First-principles data

Hf$_{2}$BCl$_{2}$ [P$\bar{3}$m1] was studied in HSE06+D3, where its total magnetic moment per atom equals 0.00 Bohr magnetons per atom.

Sr$_{4}$Fe$_{4}$O$_{11}$ [Cmmm] (double counting: following, kelvin: 600) was studied in PBEsol+DMFT at 600 K, where its relative spectral weight of the magnetic ions at the poorer edge of that gap equals 24 %.

Ba$_{2}$FeNbO$_{6}$ [Fm$\bar{3}$m] was studied in r2SCAN meta-GGA, where its maximum on-site magnetic moment equals 3.95 μB, its magnetisation μ$_{0M}$ equals 0.00 T and its energetic preference for ferromagnetism over the lowest-lying alternative ordering equals -32 meV per magnetic atom.

CrVF$_{5}$ [C2/c] was studied in r²SCAN+U, where its calculated energy band gap equals 1.45 eV.

Within r2SCAN meta-GGA, Ba$_{3}$Rh$_{2}$CuAs$_{3}$ [P$\bar{6}$2m] is found to have a crystal density of 6.60 g/cm^3, an E$_{coh}$ of 4.15 eV per atom and a DOS(E$_{F}$) of 0.90 per eV per atom.

Within r2SCAN meta-GGA, Sc$_{2}$Zr$_{3}$Ga$_{3}$ [P6$_{3}$/mcm] (no spin) is found to have a crystal density of 5.84 g/cm^3, an E$_{coh}$ of 4.78 eV per atom and a DOS(E$_{F}$) of 0.822 per eV per atom.

Within r2SCAN meta-GGA, URuSb2 [P4/nmm] is found to have a cell volume per atom of 22.9 Å³/atom.

When Li2SiO3 (Cmc21) is measured, the density is 2.52 g/cm³ (298 K). Within r2SCAN meta-GGA, Li2SiO3 [Aem2] is found to have a crystal density of 2.48 g/cm^3, a signed distance to the hull of all other phases (positive above) of 21 meV atom⁻¹ and an E$_{coh}$ of 5.44 eV per atom.

RbMnCl$_{4}$ [R$\bar{3}$] was studied in r2SCAN meta-GGA, where its maximum on-site magnetic moment equals 3.62 μB, its magnetisation μ$_{0M}$ equals 0.28 T and its energetic preference for ferromagnetism over the lowest-lying alternative ordering equals 59 meV per magnetic atom.

IrNi3TmB4 [Pmn21] was studied in DFT (PBE), where its shear elastic modulus equals 78 GPa and its E equals 208 GPa.

Within G₀W₀@r²SCAN (with r²SCAN's spin-orbit coupling added), cubic perovskite RbHgF$_{3}$ is found to have a calculated direct bandgap E$_{g}$,dir (G0W0 with SOC) of 6.09 eV and a calculated minimum direct gap minus fundamental gap from G0W0 with spin-orbit coupling of 2.76 eV.

Within r2SCAN meta-GGA, Cs$_{2}$LiPO$_{4}$ [Cmc2$_{1}$] is found to have a crystal density of 4.30 g/cm^3, a signed distance to the hull of all other phases (positive above) of -20 meV atom⁻¹ and an E$_{coh}$ of 4.66 eV per atom.